According to r²SCAN+rVV10, wurtzite AlN co-doped with B (16.7% of cation sites) and Y (16.7% of cation sites) (stress-free, Al32B8Y8N48 SQS supercell, one configuration, monodomain) (remark: not checked against measurements) has an elastic stiffness coefficient c11 (Voigt notation) of 257 GPa, an elastic stiffness coefficient c12 (Voigt notation) of 114 GPa, an elastic stiffness coefficient c13 (Voigt notation) of 113 GPa, an elastic stiffness coefficient c33 (Voigt notation) of 287 GPa and an elastic stiffness coefficient c44 (Voigt notation) of 97 GPa.
According to DFT (r2SCAN), wurtzite AlN co-doped with Li (4.17% of cation sites) and Ta (4.17% of cation sites) (stress-free, Al44Li2Ta2N48 SQS supercell, one configuration, monodomain) (remark: not checked against measurements) has an elastic stiffness coefficient c11 (Voigt notation) of 372 GPa, an elastic stiffness coefficient c12 (Voigt notation) of 134 GPa, an elastic stiffness coefficient c13 (Voigt notation) of 107 GPa, an elastic stiffness coefficient c33 (Voigt notation) of 329 GPa and an elastic stiffness coefficient c44 (Voigt notation) of 114 GPa.
At the DFT-LDA level, Hf0.5Zr0.5O2:Bi (Pca2₁, 12.5% cation-site substitution, 3.12% of O sites vacant for charge balance) (zero stress, single Hf14Zr14Bi4O62 SQS, single domain, axis 1 ∥ long axis, axis 3 ∥ P (fluorite reference)) (remark: not checked against measurements) shows an elastic stiffness coefficient c11 (Voigt notation) of 326 GPa, an elastic stiffness coefficient c22 (Voigt notation) of 334 GPa, an elastic stiffness coefficient c33 (Voigt notation) of 329 GPa, an elastic stiffness coefficient c23 (Voigt notation) of 121 GPa, an elastic stiffness coefficient c13 (Voigt notation) of 115 GPa and an elastic stiffness coefficient c12 (Voigt notation) of 139 GPa.
At the hybrid DFT (HSE06) level, polar orthorhombic ZrO2 (space group 29) with a cation-site Ge fraction of 3.12% (zero stress, single Zr31GeO64 SQS, single domain, axis 1 ∥ long axis, axis 3 ∥ P (fluorite reference)) (remark: not checked against measurements) shows an elastic stiffness coefficient c11 (Voigt notation) of 313 GPa, an elastic stiffness coefficient c22 (Voigt notation) of 390 GPa, an elastic stiffness coefficient c33 (Voigt notation) of 395 GPa, an elastic stiffness coefficient c23 (Voigt notation) of 130 GPa, an elastic stiffness coefficient c13 (Voigt notation) of 90 GPa and an elastic stiffness coefficient c12 (Voigt notation) of 118 GPa.
According to DFT (PBEsol), wurtzite GaN with In on 33.3% of the cation sites ((0001) film at +3% biaxial strain, one quasi-random Ga32In16N48 cell, single domain) (remark: not checked against measurements) has an elastic stiffness coefficient c11 (Voigt notation) of 247 GPa, an elastic stiffness coefficient c12 (Voigt notation) of 83 GPa, an elastic stiffness coefficient c13 (Voigt notation) of 83 GPa, an elastic stiffness coefficient c33 (Voigt notation) of 259 GPa and an elastic stiffness coefficient c44 (Voigt notation) of 77 GPa.
At the hybrid DFT (HSE06) level, wurtzite Al0.75Sc0.25N with La on 16.7% of the cation sites (stress-free, one quasi-random Al28Sc12La8N48 cell, single domain) (remark: not checked against measurements) shows an elastic stiffness coefficient c11 (Voigt notation) of 225 GPa, an elastic stiffness coefficient c12 (Voigt notation) of 126 GPa, an elastic stiffness coefficient c13 (Voigt notation) of 114 GPa, an elastic stiffness coefficient c33 (Voigt notation) of 213 GPa and an elastic stiffness coefficient c44 (Voigt notation) of 69 GPa.
At the r²SCAN+rVV10 level, wurtzite GaN in which Mg replaces 2.08% of the cations and O replaces 2.08% of the anions (stress-free, Ga47MgN47O SQS supercell, one configuration, monodomain) (remark: not checked against measurements) shows an elastic stiffness coefficient c11 (Voigt notation) of 358 GPa, an elastic stiffness coefficient c12 (Voigt notation) of 136 GPa, an elastic stiffness coefficient c13 (Voigt notation) of 98 GPa, an elastic stiffness coefficient c33 (Voigt notation) of 394 GPa and an elastic stiffness coefficient c44 (Voigt notation) of 95 GPa.
At the r²SCAN+rVV10 level, wurtzite Al0.75Sc0.25N with Hf on 6.25% of the cation sites and compensating vacancies on 2.08% of the cation sites ((0001) film at -1% biaxial strain, one quasi-random Al32Sc12Hf3N48 cell, single domain) (remark: not checked against measurements) shows an elastic stiffness coefficient c11 (Voigt notation) of 314 GPa, an elastic stiffness coefficient c12 (Voigt notation) of 162 GPa, an elastic stiffness coefficient c13 (Voigt notation) of 129 GPa, an elastic stiffness coefficient c33 (Voigt notation) of 233 GPa and an elastic stiffness coefficient c44 (Voigt notation) of 100 GPa.
According to DFT-LDA, wz-AlN with Hf and compensating vacancies on 6.25% and 2.08% of the cation lattice sites, respectively ((0001) film, εxx = εyy = 0%, single SQS cell (Al44Hf3N48), single ferroelectric domain) (remark: not checked against measurements) has an elastic stiffness coefficient c11 (Voigt notation) of 359 GPa, an elastic stiffness coefficient c12 (Voigt notation) of 143 GPa, an elastic stiffness coefficient c13 (Voigt notation) of 115 GPa, an elastic stiffness coefficient c33 (Voigt notation) of 311 GPa and an elastic stiffness coefficient c44 (Voigt notation) of 105 GPa.
At the hybrid DFT (HSE06) level, Hf0.5Zr0.5O2:Sr (Pca2₁, 9.38% cation-site substitution, 4.69% of O sites vacant for charge balance) (zero stress, single Zr15Hf14Sr3O61 SQS, single domain, axis 1 ∥ long axis, axis 3 ∥ P (fluorite reference)) (remark: not checked against measurements) shows an elastic stiffness coefficient c11 (Voigt notation) of 292 GPa, an elastic stiffness coefficient c22 (Voigt notation) of 341 GPa, an elastic stiffness coefficient c33 (Voigt notation) of 353 GPa, an elastic stiffness coefficient c23 (Voigt notation) of 120 GPa, an elastic stiffness coefficient c13 (Voigt notation) of 102 GPa and an elastic stiffness coefficient c12 (Voigt notation) of 118 GPa.
According to DFT (PBEsol), wurtzite GaN with Sc on 41.7% of the cation sites (stress-free, one quasi-random Ga28Sc20N48 cell, single domain) (remark: not checked against measurements) has an elastic stiffness coefficient c11 (Voigt notation) of 262 GPa, an elastic stiffness coefficient c12 (Voigt notation) of 138 GPa, an elastic stiffness coefficient c13 (Voigt notation) of 124 GPa, an elastic stiffness coefficient c33 (Voigt notation) of 191 GPa and an elastic stiffness coefficient c44 (Voigt notation) of 71 GPa.
According to DFT (PBEsol), Pca2₁ Hf0.5Zr0.5O2 with Sc on 3.12% and Ta on 3.12% of the cation sites (zero stress, single Hf15Zr15ScTaO64 SQS, single domain, axis 1 ∥ long axis, axis 3 ∥ P (fluorite reference)) (remark: not checked against measurements) has an elastic stiffness coefficient c11 (Voigt notation) of 375 GPa, an elastic stiffness coefficient c22 (Voigt notation) of 386 GPa, an elastic stiffness coefficient c33 (Voigt notation) of 375 GPa, an elastic stiffness coefficient c23 (Voigt notation) of 128 GPa, an elastic stiffness coefficient c13 (Voigt notation) of 113 GPa and an elastic stiffness coefficient c12 (Voigt notation) of 147 GPa.
According to hybrid DFT (HSE06), polar HfO2 (Pca2_1, No. 29) with 12.5% overall cation-site Al occupancy built up by successively filling adjacent cation layers parallel to the bc plane and 3.12% of the O positions left empty to compensate (fully relaxed Hf28Al4O62 supercell, single-domain, x_1 along the long axis and x_3 along P, with P referenced to fluorite) (remark: not checked against measurements; the polar phase is strongly distorted) has an elastic stiffness coefficient c11 (Voigt notation) of 158 GPa, an elastic stiffness coefficient c22 (Voigt notation) of 345 GPa, an elastic stiffness coefficient c33 (Voigt notation) of 324 GPa, an elastic stiffness coefficient c23 (Voigt notation) of 92 GPa, an elastic stiffness coefficient c13 (Voigt notation) of 0.0 GPa and an elastic stiffness coefficient c12 (Voigt notation) of 61 GPa.
At the DFT-LDA level, Hf0.5Zr0.5O2:Ba (Pca2₁, 3.12% cation-site substitution, 1.56% of O sites vacant for charge balance) (single-domain (001) epitaxial film at 0% in-plane biaxial strain, single Zr16Hf15BaO63 SQS, 1 ∥ long axis, 3 ∥ polarization defined relative to the fluorite phase) (remark: not checked against measurements) shows an elastic stiffness coefficient c11 (Voigt notation) of 393 GPa, an elastic stiffness coefficient c22 (Voigt notation) of 367 GPa, an elastic stiffness coefficient c33 (Voigt notation) of 363 GPa, an elastic stiffness coefficient c23 (Voigt notation) of 123 GPa, an elastic stiffness coefficient c13 (Voigt notation) of 125 GPa and an elastic stiffness coefficient c12 (Voigt notation) of 155 GPa.
At the DFT (PBEsol) level, wz-AlN with Zr and compensating vacancies on 6.25% and 2.08% of the cation lattice sites, respectively ((0001) film, εxx = εyy = +1%, single SQS cell (Al44Zr3N48), single ferroelectric domain) (remark: not checked against measurements) shows an elastic stiffness coefficient c11 (Voigt notation) of 329 GPa, an elastic stiffness coefficient c12 (Voigt notation) of 127 GPa, an elastic stiffness coefficient c13 (Voigt notation) of 110 GPa, an elastic stiffness coefficient c33 (Voigt notation) of 265 GPa and an elastic stiffness coefficient c44 (Voigt notation) of 109 GPa.
At the hybrid DFT (HSE06) level, wurtzite GaN co-doped with Li (12.5% of cation sites) and Nb (12.5% of cation sites) (stress-free, Ga36Li6Nb6N48 SQS supercell, one configuration, monodomain) (remark: not checked against measurements) shows an elastic stiffness coefficient c11 (Voigt notation) of 280 GPa, an elastic stiffness coefficient c12 (Voigt notation) of 123 GPa, an elastic stiffness coefficient c13 (Voigt notation) of 85 GPa, an elastic stiffness coefficient c33 (Voigt notation) of 217 GPa and an elastic stiffness coefficient c44 (Voigt notation) of 82 GPa.